Simulation summary

Q: What does PBE give for the (001) surface of cubic PdSi [P2_13] (4.9 Å film) (remark: doubtful)?
A: The N(E) within ~0.2 eV of EF is 0.247 states/eV per atom.

Q: What does rSCAN give for cubic Au [Fm-3m]?
A: The N(E) within ~0.2 eV of EF is 0.258 states/eV per atom and the average vF is 14.57 10⁵ m/s.

Task: estimate the PBEsol result for the (100) surface of tetragonal LaPt2GeSi [P4/nmm] (6.5 Å film).
Answer: N(E) within ~0.2 eV of EF 0.641 states/eV per atom

Q: What does PBE give for rhombohedral CoNiSi4 [R-3m]?
A: The N(E) within ~0.2 eV of EF is 0.174 states/eV per atom.

Q: What does revPBE give for the (010) surface of orthorhombic W4Mo [Fmmm] (4.5 Å film)?
A: The N(E) within ~0.2 eV of EF is 1.007 states/eV per atom.

Q: What does LDA give for WMo2 [Fmmm]?
A: The N(E) within ~0.2 eV of EF is 0.578 states/eV per atom and the average vF is 7.423 10⁵ m/s.

Q: What does LDA give for orthorhombic Hf2ZrC3 [Immm]?
A: The N(E) within ~0.2 eV of EF is 0.143 states/eV per atom.

Task: estimate the LDA result for a (0001)-oriented film of Pt2Ni (about 13 Å thick ({111} on the underlying cubic axes)).
Answer: N(E) within ~0.2 eV of EF 1.645 states/eV per atom, near-EF spin polarization -56.16 % and maximum spin magnetic moment on a single atom 0.883 μB

Task: estimate the r2SCAN result for the (010) surface of monoclinic PtCu2 [P2_1/m] (6.8 Å film).
Answer: N(E) within ~0.2 eV of EF 0.458 states/eV per atom

Q: What does PBEsol give for the (11-20) surface of trigonal GaAl3As4 [P-3m1] (9.3 Å film)?
A: The N(E) within ~0.2 eV of EF is 0.351 states/eV per atom.

Task: estimate the r2SCAN result for the (110) surface of IrNiGeSi [Pmm2] (4.5 Å film).
Answer: N(E) within ~0.2 eV of EF 0.581 states/eV per atom

Task: estimate the PBEsol result for orthorhombic PtPdGeSi [Pmn2_1].
Answer: N(E) within ~0.2 eV of EF 0.252 states/eV per atom

Q: What does AM05 give for Ge-IV?
A: The N(E) within ~0.2 eV of EF is 0.203 states/eV per atom.

Q: What does PBE give for the (010) surface of orthorhombic Ta2VC3 [Immm] (10.9 Å film)?
A: The N(E) within ~0.2 eV of EF is 0.439 states/eV per atom.

Task: estimate the PBEsol result for the (001) surface of Si-II (7.2 Å film) (remark: doubtful).
Answer: N(E) within ~0.2 eV of EF 0.403 states/eV per atom

Q: What does LDA give for hexagonal BaAu2 [P6/mmm] (remark: doubtful)?
A: The N(E) within ~0.2 eV of EF is 0.308 states/eV per atom.

Q: What does LDA give for the (10-10) surface of hexagonal GaSn [P6_3/mmc] (15.3 Å film)?
A: The N(E) within ~0.2 eV of EF is 0.404 states/eV per atom.

Q: What does PBE give for the (010) surface of monoclinic CoAl [C2/m] (7.7 Å film)?
A: The N(E) within ~0.2 eV of EF is 0.950 states/eV per atom, the near-EF spin polarization is -40.39 % and the maximum spin magnetic moment on a single atom is 1.256 μB.

Task: estimate the rSCAN result for the (0001) surface of Pt2Si3 [P63/mmc] (18.2 Å film).
Answer: N(E) within ~0.2 eV of EF 0.295 states/eV per atom

Q: What does r2SCAN+D3(BJ) give for the (110) surface of cubic Li2AuGa [F-43m] (8.7 Å film)?
A: The N(E) within ~0.2 eV of EF is 0.265 states/eV per atom.

Task: estimate the LDA result for the (110) surface of L21 TiFe2Sn (4.2 Å film).
Answer: N(E) within ~0.2 eV of EF 1.204 states/eV per atom, near-EF spin polarization -56.50 % and maximum spin magnetic moment on a single atom 1.063 μB

Task: estimate the PBE+D3(BJ) result for a sheet of W3NbSe2Te6 [Pm] (2 layers).
Answer: N(E) within ~0.2 eV of EF 0.269 states/eV per atom

Task: estimate the LDA result for the (11-20) surface of hexagonal Au2AgSn [P-6m2] (8.3 Å film).
Answer: N(E) within ~0.2 eV of EF 0.319 states/eV per atom

Task: estimate the PBEsol result for hexagonal AlCu [P-6m2].
Answer: N(E) within ~0.2 eV of EF 0.244 states/eV per atom and average vF 8.226 10⁵ m/s